Computed values

According to DFT-PBEsol, AgAuSnO2 (space group C2/c) has a bulk modulus of 65 GPa. According to DFT-HSE06, Rh4Co (space group I4/m, tetragonal) has a bulk modulus of 219 GPa.